DFT results

| compound | space group | theory | result |
|---|---|---|---|
| BaSrAu2P2 | P-3m1 | r²SCAN | reflectance at 450 nm 43 %; reflectance at 550 nm 41 %; reflectance at 633 nm 39 %; reflectance at 650 nm 39 % |
| Rh-Ir-Pt compound Rh₅IrPt₄ | P4/mmm | r²SCAN | ε1 at 633 nm -31; imaginary dielectric function ε2(633 nm) 28 |
| Sc3PtC | Imma | r²SCAN | electric field gradient Vzz at C 0.14 ×10²¹ V/m²; C-site field-gradient asymmetry parameter 0.97 |
| As1 La2 P1 Pd6 | Pmmn | r²SCAN | ωp 3.08 eV; rms electron group velocity at EF 4.44 ×10⁵ m/s; electrical resistivity times electron MFP 24.7 ×10⁻¹⁶ Ω m²; minimum unscreened plasma frequency 2.98 eV; largest principal plasma frequency 3.17 eV; ρ × λ (best axis) 24.1 ×10⁻¹⁶ Ω m² |
| C₁₆H₂₂N₂O₄S | P1 | r²SCAN+rVV10 | ⟨q_Bader⟩(C) 0.35 e; ⟨q_Bader⟩(H) 0.07 e; ⟨q_Bader⟩(O) -1.20 e; ⟨q_Bader⟩(N) -1.28 e; ⟨q_Bader⟩(S) 0.29 e |
| Y-Zr-Ag compound YZrAg₆ | Pmm2 | r²SCAN | spectral extent of optical hyperbolicity 0.00 eV; absorptive part ε2 of the interband dielectric function averaged from 800 to 2500 nm 35 |
| Hf-Ni-Pt compound Hf₅Ni₂Pt | Ibam | r²SCAN | cell volume per atom 18.2 Å3/atom |
| Ga2SnBr6 | R3 | r²SCAN+rVV10 | distance between nearest gallium atoms 2.37 angstrom; closest Ga–Br contact distance 2.39 angstrom; closest Sn–Br contact distance 3.03 angstrom |